formula	symmetry	case	method	remark	result
Zr-Ti-Ga compound Zr2TiGa2	P4/mbm, tetragonal	-	r²SCAN+D3(BJ)-ATM	-	density of electronic states g(E) within roughly 0.2 eV on either side of the Fermi level 0.452 states/eV per atom; spin polarization around the Fermi energy 19.65 %; highest spin magnetic moment among all atomic sites 1.226 μ_B
Lu-Ir-Sn compound LuIrSn	P-62m, hexagonal	(10-10)-oriented surface, slab thickness = 12.9 Å	optB88-vdW	-	E_vac − EF 3.9 eV
Ti3Nb2Ru5	P4/mmm	(110) surface, 6.5 Å film	PBEsol	-	specific surface energy 2.6 J m⁻²
V-Cr compound V4Cr3	Cm, monoclinic	(010)-oriented surface, slab thickness = 5.8 Å	MS-PBEl	-	density of electronic states g(E) within roughly 0.2 eV on either side of the Fermi level 1.370 states/eV per atom
palladium cobalt germanide PdCo2Ge2	P4/mbm, tetragonal	(100)-oriented surface, slab thickness = 6.8 Å	PBEsol+DMFT	-	calculated energy band gap 0.0 eV
TiMo2	I4/mmm	-	EAM (force field)	-	lowest optical-branch frequency at the BZ center (negative for an imaginary mode) 177.9 cm-1
ScAlN2	Pmc21	-	r2SCAN	-	calculated maximum bandgap in the neighbourhood of the Fermi energy 1.990 eV; calculated occupied-unoccupied gap 1.990 eV
Sc-Ti-Ir compound Sc4TiIr5	P4/mmm, tetragonal	-	PBEsol	-	formation enthalpy -1.0 eV atom⁻¹
magnesium vanadium nitride MgVN2	R-3m, rhombohedral	(10-10)-oriented surface, slab thickness = 6.7 Å	mBEEF	-	electron affinity (EA) 4.5 eV
Y-Fe-Ag compound Y3FeAg	-	thin film exposing the (010) face, roughly 8 angstroms thick, using the ordered phase's crystallographic axes, outermost silver atoms replaced by gold	PBEsol	-	E_vac − EF 2.9 eV
Ba2GeBi2	C2/m, monoclinic	Ca substitutional on Ba (10-fold site), 1/12 substitution	r2SCAN	-	a 12.95 Å; cell length b 4.591 Å; c 13.44 Å; avg. dopant–NN distance (10 neighbors) 3.707 Å; ΔV/V (per-atom volumes) -1.256 %
Ti5VRh6	Immm	-	r²SCAN+D3(BJ)	-	calculated energy band gap 0.0 eV
ordered NbGa1.5Al1.5	P-4m2, tetragonal	W substitutional on Nb, 1/8 substitution	LDA	doubtful: it includes the strain energy of another functional's geometry	ΔE_sub 1.4 eV
potassium sodium gold phosphide KNa2Au3P2	R-3m, rhombohedral	-	AM05	-	formation enthalpy -0.4 eV atom⁻¹
In3AlAs4	P3m1	(11-20) surface, 4.2 Å film	HSE06	-	calculated minimum direct energy gap 2.554 eV
ordered MgCo2As0.5P1.5	Amm2, orthorhombic	-	r2SCAN	-	mean atomic volume 13 Å³ per atom